{"formula": "SnZnP2", "sg": "P-4m2, #115", "xc": "r2SCAN+rVV10", "mean atomic volume [A^3/atom]": 22.3}